Simulation summary

Compound & Space group & Case & Theory & Remark & Result \\
\hline
zinc-blende Ge$_{0.5}$Si$_{0.5}$ & #216 & C interstitial (C$_\text{i}$), ordered cell, 1 × 10²⁰ defects per cm³, each with charge +1 and 1 unpaired spin, no phonon scattering by free carriers & r²SCAN + T-matrix and Boltzmann transport & this method missed its lab check on dopants that give free carriers; leaves out scattering by the defect's spin or reorientation; the real, disordered material conducts heat much less well & κ$_{lat}$ at 300 K with defect-induced IFC changes alone (defect mass set to zero) 46.1 W m⁻¹ K⁻¹ \\
the gas-phase protolysis TiHCl3 + H2 → TiH2Cl2 + HCl & - & - & collision-limit rate theory on ωB97M-V//ωB97X-D3(BJ) & this method missed its lab check on rates; no saddle was found, and the real rate may be far lower & upper bound on log₁₀(k$_{∞}$/k$_{coll}$) at 100 °C -23.6; upper bound on log₁₀(k$_{∞}$/k$_{coll}$) at 200 °C -18.4; upper bound on log₁₀(k$_{∞}$/k$_{coll}$) at 300 °C -15.0; upper bound on log₁₀(k$_{∞}$/k$_{coll}$) at 400 °C -12.7 \\
ordered Mg$_{0.5}$Zn$_{0.5}$Se & #115 & P replacing Zn (P$_\text{Zn}$), ordered alloy, chemical potentials referenced to the elemental phases & rev-vdW-DF2 with HSE06 band edges & not checked against measurements & formation energy with the Fermi level at midgap 2.97 eV; most stable charge state with the Fermi level at midgap 1 e \\
AlN(0001) with a 75:25 OH/H$_{2}$O termination of the top Al atoms & - & recoil ejection of N from the surface, T = 0 K, cell area A = 1.00 nm², E$_{recoil}$ = 16.32 eV, outward and ⊥ surface, N bound to 4 substrate Al atoms, height −2.87 Å relative to the topmost atom, single trajectory & r²SCAN molecular dynamics & - & maximum attractive force on the departing N atom 10.55 eV/Å; upward displacement of the N atom at maximum force 1.51 Å; polar ejection angle θ as the N clears the surface 18 degrees; surface-parallel component of the N kinetic energy at escape 0.15 eV; instantaneous kinetic energy of the substrate atoms as the N breaks clear 1.57 eV; maximum atomic displacement in the slab as the N atom clears the surface 1.13 Å \\
pristine (110) face of NiAl & - & ordered monolayer of the carboxylic acid C12H22O2 (R-COOH → RCOO* + ½ H2, R = undec-10-enyl), molecules packed at 4.33 per nm², 1 to a cell & r²SCAN+rVV10 on rev-vdW-DF2 geometries & not checked against measurements & monolayer formation energy per molecule from the uncoated substrate and the vapor (negative values favorable) -2.34 eV; bare-surface work function Φ$_{0}$ 4.90 eV \\
SiO2 on the polar faces of GaN & - & Ga atom (bonded to 2 N at 2.14 to 2.17 Å with an angle of 96°; 2.3 Å from the defect's centre; 0.2 Å into the GaN from the interface at the Ga face (0001) of GaN) at an N vacancy (charge -1; 1.3 Å into the GaN from the interface at the Ga face (0001) of GaN) in a stack & r²SCAN ΔSCF on HSE06 geometries & atoms' shifts narrowly missed their lab check; one small model of the interface; atoms move off their sites & Ga 2p XPS chemical shift relative to the average binding energy inside defect-free GaN -1.29 eV \\
antipolar orthorhombic (Pbca) Hf0.5Zr0.5O2 with Eu on 12.5% of the cation sites and compensating vacancies on 3.12% of the O sites & - & stress-free, one quasi-random Hf14Zr14Eu4O62 cell & HSE06 on r²SCAN+rVV10 geometries & not checked against measurements; 4f levels left out & calculated bandgap energy (counting any defect levels) 5.27 eV \\
one HCl molecule on free-standing monolayer 1H-MoS2 with a hole of one ring (three Mo and three S columns) & - & dissociated and chemisorbed & HSE06-D3(BJ) on r²SCAN+rVV10 geometries & one such state, which may not be the lowest & net spin magnetisation 2 μB; magnitude of the largest atomic moment opposing the main one, in its PAW sphere 0.28 μB; largest absolute atomic moment inside the PAW augmentation sphere 1.67 μB; calculated HOMO–LUMO gap at the Γ point in a periodic sheet of 72 atoms 0.84 eV \\
Pb & Fm-3m & (111) surface, 17.3 Å slab, relaxed in the 1×1 cell, cut between atomic planes 2.88 Å apart, for the outermost Pb atom & r²SCAN & - & atomic displacement along the outward surface normal from the bulk-truncated position -0.06 Å; in-plane displacement from the bulk position 0.00 Å; net Bader charge 0.00 e; closest Pb–Pb separation 3.407 Å \\
an O vacancy near the interface of Al2O3 on 4H-SiC(0001) & - & 0.8 Å into the amorphous Al2O3 from interface 1, the Si face, (0001), of 4H-SiC against Al2O3, total charge +2, reaction: H in the O vacancy + H on a nearby anion → the vacancy + H2 & HISS + transition-state theory with a kT/h prefactor & one path at one site in one model; not checked against measurements & decadic logarithm of the forward rate constant in 1/s, corrected for zero-point energy, at 125 °C 3.2; decadic logarithm of the forward rate constant in 1/s, corrected for zero-point energy, at 400 °C 7.4; log10(k$_{reverse}$ [s⁻¹]) at 125 °C, incl. ZPE 7.2; log10(k$_{reverse}$ [s⁻¹]) at 400 °C, incl. ZPE 9.8 \\
OH-functionalized amorphous SiO$_{2}$ (4.1 groups/nm²) & - & reaction O-H* + O-Y(OH)2* → (O)2Y(OH)* + H2O (condensation; following O-H* + YCp3 → O-Y(C5H5)2* + CpH and then O-Y(C5H5)2* + H2O → O-Y(C5H5)(OH)* + CpH and then O-Y(C5H5)(OH)* + H2O → O-Y(OH)2* + CpH; the grafted Y is bonded to two O and one OH of the surface), A$_{cell}$ = 1.45 nm² & HSE06-D3(BJ)//r²SCAN+rVV10 & not checked against measurements; a surface group had already gained or lost an atom, unlike in the equation; may be largely strain; one patch of a glass that a learned potential made; the starting fragment isn't quite the equation's & activation barrier (largest energy increase from a minimum to a saddle) 0.19 eV; backward activation energy from the adsorbed product complex 0.25 eV; effective barrier with desorption included (largest climb from any state to a later one along the reaction path) 0.89 eV \\
bare (0001)-oriented cobalt surface & - & surface Co atom (bonded to 9 Co, and to 3 C of the adsorbate; level with the adsorbate-free surface's top heavy atom) beside intact adsorbed Mo(C6H6)2, coverage 1.19 × 10¹⁴ cm⁻² & PBEsol ΔSCF on r²SCAN+rVV10 geometries & its lab check passed, but had no case like this; partly dissociated, with a bond stretched by over 18%; about the mean of a spin-split line & cobalt 2p3/2 core-electron binding energy shift (ΔCEBE) from the same level in the substrate -0.02 eV \\